SevenNet-0 (machine-learned potential) gives a sheet of In3GaS4 an energy of mixing from GaS and InS as such sheets of 11.35 meV/atom.
DFT (PBE) gives tetragonal BiCuAu (space group P4/nmm, No. 129) a density of states within about 0.2 eV of the Fermi level of 0.374 states/eV per atom.